Computed values

r²SCAN-L predicts that Ga$_4$PAs$_2$Sb [P-4m2] has a heat of formation of -0.35 eV per atom.
DFT (LDA) gives AuRhSr$_2$N [P4/mmm] a heat of formation of -0.79 eV per atom.
MACE-MPA-0+D3(BJ) (machine-learned potential) gives Y$_2$H$_2$Se$_3$S [Pm] a heat of formation of -1.27 eV per atom.
SevenNet-l3i5 (machine-learned potential) gives Hf$_3$S$_3$Se$_2$Te [P3m1] (remark: doubtful: it includes the strain energy of another functional's geometry) a heat of formation of -1.36 eV per atom.
SevenNet-l3i5 (machine-learned potential) predicts that vacancy-ordered double perovskite RuK$_2$Br$_6$ has a heat of formation of -1.05 eV per atom.
DFT (r2SCAN) gives Co$_4$Fe [R-3m] a heat of formation of -0.02 eV per atom.
PET-OMAD-S (machine-learned potential) gives Ga$_2$Ag$_2$SeTe$_3$ [C2] a heat of formation of -0.26 eV per atom.
vdW-DF3-opt1 predicts that Ag$_2$SrS$_2$ [P-3m1] has a heat of formation of -1.01 eV per atom.
DFT (r2SCAN) predicts that V$_3$WS$_8$ [P-6m2] (remark: doubtful: it includes the strain energy of another functional's geometry) has a heat of formation of -1.02 eV per atom.
OFR2 gives HgAu$_2$GeTe$_4$ [I-42m] a heat of formation of -0.04 eV per atom.
SG4 predicts that InMo$_3$ [Pm-3n] has a heat of formation of 0.14 eV per atom.
PET-MAD-S 1.6 (machine-learned potential) predicts that Ta$_2$GeSi$_3$ [Amm2] has a heat of formation of -0.29 eV per atom.
PET-OMAD-S (machine-learned potential) gives Zn$_2$Cu$_2$MgSr [P-3m1] a heat of formation of -0.15 eV per atom.
DFT (LDA) gives MgCd2ZnTe4 [I-4] a heat of formation of -0.48 eV per atom.
r²SCAN+D3(BJ) gives GaPt$_2$CaGe [I4mm] a heat of formation of -0.85 eV per atom.
LAK gives InCu$_4$Lu [F-43m] (remark: doubtful: it includes the strain energy of another functional's geometry) a heat of formation of -0.25 eV per atom.
WC gives NiRh$_2$ScB [P4/mmm] a heat of formation of -0.74 eV per atom.
PET-OMAD-S (machine-learned potential) gives VYN$_2$ [R-3m] a heat of formation of -1.42 eV per atom.
MS-B86bl gives Co$_2$NiSiGe [P-6m2] a heat of formation of -0.24 eV per atom.
r²SCAN+rVV10 gives InSbSSe$_2$ [P3m1] a heat of formation of -0.51 eV per atom.
DFT-PBEsol predicts that MgCsAs [P4/nmm] has a heat of formation of -0.69 eV per atom.
DFT (LDA) predicts that CuPt$_2$Y [I4/mmm] has a heat of formation of -0.76 eV per atom.
DFT-PBEsol gives Na3LiCl3Br [P4/mmm] a heat of formation of -1.78 eV per atom.
AM05 predicts that InNaRb$_2$I$_4$ [P2/m] (remark: doubtful: it includes the strain energy of another functional's geometry) has a heat of formation of -1.20 eV per atom.
MACE-MPA-0 (machine-learned potential) predicts that ReTiSSe$_3$ [P3m1] (remark: doubtful: it includes the strain energy of another functional's geometry) has a heat of formation of -0.58 eV per atom.
rVV10 predicts that CdZn3O4 [R-3m] has a heat of formation of -1.36 eV per atom.
MACE-MPA-0 (machine-learned potential) predicts that PtMn [Pmma] (remark: not the ground state) has a heat of formation of -0.39 eV per atom.
DFT-PBEsol gives Ga$_2$PtRh$_3$ [P2/m] a heat of formation of -0.49 eV per atom.
DFT (r2SCAN) gives Mn2Fe2HfZrSi4 [C222] a heat of formation of -0.58 eV per atom.
hybrid DFT (HSE06) gives Ga$_3$AlP$_4$ [P3m1] a heat of formation of -0.56 eV per atom.
DFT-PBEsol predicts that Sc2In3Ga3N8 [P3m1] has a heat of formation of -0.60 eV per atom.
PET-MAD-S 1.6 (machine-learned potential) predicts that Ga$_3$Al$_4$P$_6$Bi [R3m] has a heat of formation of -0.51 eV per atom.